Computed values

r2SCAN+rVV10 run on C₁₈H₂₄CuN₆O₁₀ (P-1) finished: V_zz(Cu) = -16.8 ×10²¹ V/m², Cu-site field-gradient asymmetry parameter = 0.21, Cu NQCC (absolute value) = 89.5 MHz, highest Cu NQR frequency = 45.1 MHz
r2SCAN+U run on Tl₂SrMnF₆ (Pmmn) finished: V_zz(Mn) = -1.10 ×10²¹ V/m², Mn-site field-gradient asymmetry parameter = 0.34, Mn NQCC (absolute value) = 8.80 MHz, highest Mn NQR frequency = 2.58 MHz
DFT (r2SCAN) run on Hf₄Ti₂Ga₃C₃ (C2/c) finished: V_zz(Ti) = 1.68 ×10²¹ V/m², Ti-site field-gradient asymmetry parameter = 0.12, Ti NQCC (absolute value) = 10.0 MHz, highest Ti NQR frequency = 2.14 MHz
DFT (r2SCAN) run on MgRh₄B₄ (P4₂/nmc) finished: V_zz(B) = -0.48 ×10²¹ V/m², B-site field-gradient asymmetry parameter = 0.81, B NQCC (absolute value) = 0.468 MHz, highest B NQR frequency = 0.258 MHz
r2SCAN+rVV10 run on C6H12Cl2MnN4O2 (P21/c) finished: V_zz(Mn) = -5.77 ×10²¹ V/m², Mn-site field-gradient asymmetry parameter = 0.73, Mn NQCC (absolute value) = 46.0 MHz, highest Mn NQR frequency = 12.7 MHz, V_zz(O) = -13.8 ×10²¹ V/m², O-site field-gradient asymmetry parameter = 0.75
r2SCAN+rVV10 run on RbK₅Br₆ (C2/m) finished: V_zz(Rb) = 0.139 ×10²¹ V/m², Rb-site field-gradient asymmetry parameter = 0.17, Rb NQCC (absolute value) = 0.448 MHz, highest Rb NQR frequency = 0.225 MHz
DFT (r2SCAN) run on RbK(OH)Cl (P21/m) finished: V_zz(Rb) = 2.83 ×10²¹ V/m², Rb-site field-gradient asymmetry parameter = 0.23, Rb NQCC (absolute value) = 9.15 MHz, highest Rb NQR frequency = 4.61 MHz, V_zz(K) = 1.93 ×10²¹ V/m², K-site field-gradient asymmetry parameter = 0.80
DFT (r2SCAN) run on Nb₆W₂Mo (C2/m) finished: V_zz(W) = 3.40 ×10²¹ V/m², W-site field-gradient asymmetry parameter = 0.33, V_zz(Mo) = -3.86 ×10²¹ V/m², Mo-site field-gradient asymmetry parameter = 0.45, Mo NQCC (absolute value) = 2.05 MHz, highest Mo NQR frequency = 0.595 MHz
r2SCAN+rVV10 run on NaPuBr₄ (C2/m) finished: V_zz(Na) = 0.43 ×10²¹ V/m², Na-site field-gradient asymmetry parameter = 0.44, Na NQCC (absolute value) = 1.09 MHz, highest Na NQR frequency = 0.562 MHz
r2SCAN+rVV10 run on K₄Y₃ScS₈ (R-3m) finished: V_zz(Y) = 2.29 ×10²¹ V/m², Y-site field-gradient asymmetry parameter = 0.24, V_zz(Sc) = 0.43 ×10²¹ V/m², Sc-site field-gradient asymmetry parameter = 0.00, Sc NQCC (absolute value) = 2.29 MHz, highest Sc NQR frequency = 0.491 MHz
DFT (r2SCAN) run on BaPdGaGe₂ (I-4m2) finished: V_zz(Ba) = 0.45 ×10²¹ V/m², Ba-site field-gradient asymmetry parameter = 0.00, Ba NQCC (absolute value) = 2.55 MHz, highest Ba NQR frequency = 1.27 MHz, V_zz(Pd) = -2.77 ×10²¹ V/m², Pd-site field-gradient asymmetry parameter = 0.00
r2SCAN+rVV10 run on KHg₂Cl₅ (Cmcm) finished: V_zz(K) = 1.48 ×10²¹ V/m², K-site field-gradient asymmetry parameter = 0.82, K NQCC (absolute value) = 2.16 MHz, highest K NQR frequency = 1.20 MHz
r2SCAN+rVV10 run on Hf₂PS₂ (R-3m) finished: V_zz(Hf) = -0.57 ×10²¹ V/m², Hf-site field-gradient asymmetry parameter = 0.00, Hf NQCC (absolute value) = 46.3 MHz, highest Hf NQR frequency = 9.93 MHz, V_zz(P) = -1.21 ×10²¹ V/m², P-site field-gradient asymmetry parameter = 0.00
DFT (r2SCAN) run on Cs2KCmF6 (P-1) finished: V_zz(Cs) = -6.04 ×10²¹ V/m², Cs-site field-gradient asymmetry parameter = 0.01, Cs NQCC (absolute value) = 0.501 MHz, highest Cs NQR frequency = 0.107 MHz, V_zz(K) = 0.21 ×10²¹ V/m², K-site field-gradient asymmetry parameter = 0.25
DFT (r2SCAN) run on AlRhSe₃ (Pnma) finished: V_zz(Al) = 0.55 ×10²¹ V/m², Al-site field-gradient asymmetry parameter = 0.65, Al NQCC (absolute value) = 1.95 MHz, highest Al NQR frequency = 0.547 MHz, V_zz(Rh) = 2.24 ×10²¹ V/m², Rh-site field-gradient asymmetry parameter = 0.21
r2SCAN+rVV10 run on C₁₀H₄Cl₅NO₂S (P-1) finished: V_zz(N) = -1.67 ×10²¹ V/m², N-site field-gradient asymmetry parameter = 0.91, N NQCC (absolute value) = 0.827 MHz, highest N NQR frequency = 0.809 MHz, V_zz(S) = 19.7 ×10²¹ V/m², S-site field-gradient asymmetry parameter = 0.92